DFT results

| Compound | Symmetry | Case | Functional | Remark | Result |
|---|---|---|---|---|---|
| amorphous InGaO_x (In/Ga = 1/1) | - | O atom (bonded to 1 In and 2 Ga; to 2 In and 2 Ga without the defect; 2.55 Å from the defect) at an O vacancy holding one H (charge -1; as H on metal; the missing O was bonded to 1 In and 2 Ga; nearest metals In at 1.5 Å, Ga at 1.7 Å, Ga at 2.7 Å, Ga at 3.5 Å and In at 3.7 Å) | r2SCAN meta-GGA | such values missed their lab check; a learned potential made the glass; metals trap two of the electrons, and in HSE06 such forms are almost never as stable as charge +1; the sign means little, as η is near 1 | C_Q(¹⁷O) -4.13 MHz; electric-field-gradient (EFG) asymmetry η 0.98 |
| reaction Ru(CH2CHCHCH2)(PhEt)* + O* → Ru(cyclo[C(CH2CH2)CHCHCHCHCH])(CH2CHCHCH2)* + OH* on Ru(10-15) | - | PhEt: ethylbenzene | harmonic transition-state theory on RPBE//rev-vdW-DF2 | a bond is so stretched that an adsorbate may be little more than its pieces; only an estimate, as no saddle converged; further bonds break past the saddle | 300 °C reverse rate constant per site at unit coverages, log10(k/s⁻¹) -10.5 |
| sapphire (aluminum(III) oxide) | - | F-for-O substitution adjacent to the Al vacancy (F_O–V_Al), global-minimum configuration found for each charge state | HSE06 hybrid DFT | not checked against measurements | lowest principal value of the elastic dipole tensor for q = -2, E_F = E_VBM (positive = expansive) 1.8 eV; second-largest principal value of the elastic dipole tensor P_ij at q = -2 with the Fermi level at the valence band edge (positive sign for expansion) 10.1 eV; maximum principal elastic dipole, charge -2, E_F − E_VBM = 0 (positive for expansion) 11.6 eV |
| near-interface O interstitial at Al2O3 on GaN(0001) | - | 3.1 Å into the amorphous Al2O3 from interface 1, the Ga face, (0001), of GaN against Al2O3, bonded to 2 Al + 1 O at charge 0, bonded to 3 Al at charge -2, Fermi level at the VBM of GaN, against O2 molecules | r2SCAN meta-GGA | one site in one model; not checked against measurements | formation energy of the 0 charge state 0.78 eV; formation energy of the -1 charge state 1.22 eV; formation energy of the -2 charge state 1.59 eV |
| a-SiO2 with an OH site density of 4.1 sites/nm² | - | reaction OH* + Si(nBu)(OH)3 → C4H11O3Si* + H2O (Si(nBu)(OH)3 = butyltrihydroxysilane), at a gas pressure of 10 Pa, in a 1.45 nm² simulation cell | transition-state theory on HSE06-D3(BJ)//r²SCAN+rVV10 | r2SCAN+rVV10 missed its lab check on sticking probabilities; one patch of a glass that a learned potential made; the adsorbed and transition states count from slightly different forms of the surface; the reference surface relaxed to a lower form; the slab has a lower form; with estimated vibrations | log10 of the net turnover frequency in s⁻¹ at 150 °C, neglecting competing reactions -3.0; log10 of the net turnover frequency in s⁻¹ at 250 °C, neglecting competing reactions -2.5; log10 of the net turnover frequency in s⁻¹ at 350 °C, neglecting competing reactions -2.5; log10 of the net turnover frequency in s⁻¹ at 450 °C, neglecting competing reactions -2.6 |
| the gas-phase dissociative ionization e⁻ + CHClBrI → CClBrI + H⁺ + 2 e⁻ | - | - | r²SCAN-D4//ωB97X-D3(BJ) | - | 0 K thermochemical limit for the reaction 17.28 eV |
| otherwise clean (10-10)-oriented GaN surface | - | reaction C2H5* → H* + C2H4(g) (β-hydride elimination; the group's β H atom goes to a surface Ga atom that is two bonds from its site) at two bonded surface atoms (Ga-C2H5 and N-H), 1.32 nm² supercell | r²SCAN+rVV10 | - | Bader atomic charge Q(H) of the reacting atom in the transition-state structure -0.37 e |
| gas-phase dissociative ionization e⁻ + WCl5(SMe) → WCl5 + SMe⁺ + 2 e⁻ | - | - | PBE0-D3(BJ)//ωB97X-D3(BJ) | not checked against measurements | 0 K thermochemical limit for the reaction 10.57 eV |
| cleavage of the CF3–Br bond in gas-phase CF3Br | - | - | CCSD(T)//ωB97X-D3(BJ) | not checked against measurements | bond dissociation energy at 0 K 2.96 eV |
| zincblende boron monophosphide | - | Sb-for-B substitution (Sb_B) | DD-RSH-CAM | - | distance between Sb and its nearest neighbor P in the 0 charge state 2.36 angstrom; Sb off-site displacement, q = 0 0.25 angstrom |
| dissociative ionization of gaseous AsO2Br into AsO2 + Br⁺ + 2 e⁻ by electron impact | - | - | PBE0-D3(BJ)//ωB97X-D3(BJ) | not checked against measurements | 0 K thermochemical limit for the reaction 13.87 eV |
| amorphous phase of InGaZnO4 (270 K/ps quench) | - | O atom (bonded to 1 Ga and 3 Zn; 2.95 Å from the defect) at an O vacancy holding one H (charge +1; as H on metal; the missing O was bonded to 1 In, 1 Ga and 2 Zn; nearest metals Zn at 1.6 Å, In at 2.2 Å, Zn at 2.6 Å, Ga at 3.1 Å and In at 3.4 Å) | r2SCAN meta-GGA | such values missed their lab check; a learned potential made the glass; includes a lasting rearrangement of the glass; the sign means little, as η is near 1 | C_Q(¹⁷O) 3.19 MHz; electric-field-gradient (EFG) asymmetry η 0.98 |
| bare TiN(100) | - | C atom (bonded to H and 2 C; one of 3 alike) of intact adsorbed (benzene)(1,3-cyclohexadiene)ruthenium, coverage 0.86 per nm² | r²SCAN+rVV10 | partly dissociated, with a bond stretched by over 18% | r(C-H) 1.09 angstrom; minimum bond distance r_min(C–C) 1.37 angstrom; largest bond length d(C–C) 1.44 angstrom; height h above the top non-H atom of the adsorbate-free slab 2.9 angstrom |
| CHC(O)CF2O* dissociation to CHC(O)CFO* + F* at the (111) surface of copper | - | - | RPBE//rev-vdW-DF2 | - | forward activation barrier from the adsorbed reactant 0.19 eV |
| F_O defect in a-In-Ga-Zn-O with a cation ratio of In:Ga:Zn = 1:1:2 | - | O site, defect-free cell: d(O–In) = 2.04, 2.17 Å, d(O–Zn) = 2.07, 2.10 Å | HSE06 (relaxed in HSE06) | a learned potential made the glass; not checked against measurements; one site in one model | incorporation energy of ½F2 into the O vacancy (initial charge 0, final charge +1, Fermi energy at the CBM, negative if exothermic) -3.48 eV; incorporation energy of ½F2 into the O vacancy (initial charge +2, final charge +1, Fermi energy at the CBM, negative if exothermic) -4.87 eV |
| the aqueous cleavage of the Si-H bond of Si(GeH3)2(SiH3)-H (a cluster model of SiGe) by HF2⁻ | - | 3 further explicit waters, etchant at 1 mol/L, associative path | LC-ωPBE-D3(BJ)/SMD//B3LYP-D4 | this method missed its lab check; the change with temperature is unreliable | common logarithm of the transition-state theory (TST) rate per bond per second in 1 molar etchant at 80 °C -2.5 |
| Si(001)-2×1 without spectator adsorbates | - | band of the Si-H stretch of SiH bonded to Ge and two Si (one mode per cell) at the reacting site before the step H* + Cl* → HCl(g) (at the two atoms of one dimer (Si-H and Ge-Cl)), 2.4 nm² surface cell | r²SCAN+rVV10 | - | mean bond length ⟨r⟩ of the stretching bonds 1.488 angstrom; Cartesian harmonic force constant k coupling the two atoms along their bond 16.6 eV/Å² |
| amorphous phase of In-Ga-Zn-O with 2:3:1 cation stoichiometry | - | In atom (bonded to 5 O and 1 H; to 5 O without the defect; 2.16 Å from the defect) at interstitial H (charge -1; as H on metal; nearest metals Ga at 1.6 Å, In at 2.2 Å, Ga at 3.0 Å, Zn at 3.0 Å and Ga at 3.3 Å) | r2SCAN meta-GGA | such values missed their lab check, which had only other elements; a learned potential made the glass; usually not the lowest form at this charge; includes a lasting rearrangement of the glass | QCC C_Q for In-115 192 MHz; electric-field-gradient (EFG) asymmetry η 0.72 |
| an adatom of Al on free-standing monolayer 2H-WSe2 | - | - | HSE06 hybrid DFT | such sites, shapes and spins missed their lab check | vertical height of Al above the outermost atomic layer of the monolayer, charge state 0 2.04 angstrom; Bader charge on Al (q = 0) 0.69 e; total spin magnetisation (q = -1) 0.0 μB; shortest Al–Se interatomic distance at charge -1 2.63 angstrom; vertical height of Al above the outermost atomic layer of the monolayer, charge state -1 1.85 angstrom; Bader charge on Al (q = -1) 0.82 e |
| F interstitial at the (113) twin boundary of C54-type TiSi2 | - | one solute atom per 0.72 nm², Miller indices for the setting with short a, intermediate b and long c | DFT (PBEsol) | not checked against measurements | segregation energy of the most favorable segregation site, with respect to an interstitial site in bulk TiSi2 (negative for binding) -2.32 eV |
| monoclinic zirconium(IV) oxide | - | Si-for-Zr substitution (Si_Zr), global-minimum configuration found for each charge state | HSE06 hybrid DFT | the supercell may bias an open shell's anisotropy; it may have changed its form; not checked against measurements | ε(+1/0) − E_VBM at -2% biaxial (001) strain 0.964 eV |
| the reaction CH2CHCH2* + O* → CH2CCH2* + OH* on Ir(111) | - | - | r²SCAN+rVV10//rev-vdW-DF2 | the same calculation in rev-vdW-DF2 missed its lab check | activation barrier with respect to the separately adsorbed reactants 1.48 eV |
| monoclinic Al8Mo3 | C2/m | Mo vacancy (V_Mo), unit cell angle β = 101° | RPBE | the same calculation in r2SCAN missed its lab check on diffusion in compounds; a lower path may exist; uses lower magnetic states in which it wasn't relaxed; the path runs obliquely to this direction | E_m (∥ a) 4.08 eV; Q_a (E_f + E_m), stoichiometric crystal at 300 °C 5.66 eV |
| HfO2 | Pca21 | interstitial Ag, with the pure elements as reservoirs | HSE06 hybrid DFT | a lower state may be missing; not checked against measurements | midgap formation energy 6.31 eV; favored charge state for the Fermi level at the gap center 1 e; formation energy at the VBM for charge state +3 1.30 eV; formation energy at the VBM for charge state +2 2.03 eV; formation energy at the VBM for charge state +1 3.27 eV; formation energy at the VBM for charge state -1 12.31 eV |
| cubic aluminium | Fm-3m | substitutional Cu impurity (Cu_Al) | r²SCAN + defect scattering theory | - | dρ_0/dc (c → 0) 0.852 μΩ cm per at.% |
| zincite (zinc monoxide) | - | Cu-for-Zn substitution adjacent to the O vacancy (Cu_Zn–V_O), charge +1, atom: O with 4 Zn at 1.90 to 2.01 Å, 3.2 Å from the defect | r²SCAN ΔSCF | such values missed their lab check | ΔBE(O 1s) vs. defect-free bulk 0.62 eV; initial-state component of the oxygen 1s XPS chemical shift, referenced to the defect-free host 0.67 eV; core-hole screening component of the oxygen 1s XPS chemical shift vs. the defect-free crystal -0.05 eV |
| an O vacancy with added H and F near the interface of amorphous Al2O3 on amorphous InGaZnO4 | - | 0.4 Å into the amorphous Al2O3 from interface 2 | HISS | one site in one model; one charge is only metastable; includes a wider rearrangement of the stack; the same calculation in HSE06 missed its lab check | trap energy E_T − E_V for the +2/+1 transition, with respect to the a-InGaZnO4 valence band 4.37 eV; trap energy E_T − E_V for the +2/0 transition, with respect to the a-InGaZnO4 valence band 3.65 eV |
| gas-phase reaction Ta(NEt2)5 → Ta(NHEt)(NEt2)4 + C2H4 | - | - | ωB97M(2)//PBE0-D3(BJ) | not checked against measurements | ΔH‡ (298 K), one step 288.7 kJ/mol |
| amorphous phase of In-Ga-Zn-O with 2:1:2 cation stoichiometry | - | O atom (neighbours Zn at 2.05 Å (which has 4 O), Zn at 2.06 Å (4 O), In at 2.13 Å (5 O), In at 2.38 Å (5 O); 2.29 Å from the defect) at an O vacancy holding one H (charge +1; as H on metal; the missing O was bonded to 3 In and 1 Ga; nearest metals Ga at 1.8 Å, In at 2.4 Å, In at 2.5 Å, In at 2.5 Å and Ga at 3.6 Å) | HSE06 on r²SCAN geometries | such values missed their lab check; a learned potential made the glass | C_Q(¹⁷O) -2.89 MHz; electric-field-gradient (EFG) asymmetry η 0.62 |
| the gas-phase ligand exchange Co(acac)2 + AlH3 → CoH(acac) + AlH2(acac) | - | acac: acetylacetonate | r²SCAN-D4//ωB97X-D3(BJ) | not checked against measurements; one step's saddle wasn't found in DFT | transition-state enthalpy at 298 K (relative to the separated reactants, quartet path, step 2 of 2) -126.7 kJ/mol |
| the aqueous cleavage of the Si-Si bond of SiH-Si across the dimer of a nine-atom cage cut from Si(100) and capped with H (a cluster model of silicon) by HF2⁻ | - | 3 further explicit waters, etchant at 1 mol/L, associative path | r²SCAN-D4/SMD//B3LYP-D4 | this method missed its lab check; the change with temperature is unreliable | common logarithm of the transition-state theory (TST) rate per bond per second in 1 molar etchant at 80 °C 0.2 |
| bare rutile TiO2(110) | - | ordered monolayer of the thiol C12H26S (R-SH → RS* + H*, R = dodecyl, H* on a surface anion) | BEEF-vdW on rev-vdW-DF2 geometries | not checked against measurements; sensitive to the slab's thickness; a small difference, which magnifies errors; at one density or more, protons moved, so the layer isn't quite the equation's product | reaction energy per additional molecule as coverage goes from 2.61 to 3.49 nm⁻² (negative if favourable) -1.1 eV |